First-principles data

rev-vdW-DF2 predicts that GaEt3 adsorbed on bare TiN(100) (molecular adsorbate, areal density 0.86 nm⁻²) has a shortest bond from adsorbate Ga to surface N of 2.16 Å. r2SCAN+rVV10 gives GaEt3 adsorbed on amorphous Si3N4 with 4.3 NH2 and 4.3 NH per nm² (molecular adsorbate, areal density 0.86 nm⁻²) (remark: one small patch, and a learned potential made the glass; the surface is metastable, as it has a lower form) a shortest bond from adsorbate Ga to surface N of 2.15 Å and a largest change in Ga-C bond length on adsorption of 0.031 Å. vdW-DF2 predicts that GaMe3 adsorbed on bare cubic TaN(100), distorted (molecular adsorbate, areal density 0.65 nm⁻²) (remark: the thin slab distorts; the surface is metastable, as it has a lower form) has a shortest bond from adsorbate Ga to surface N of 2.20 Å.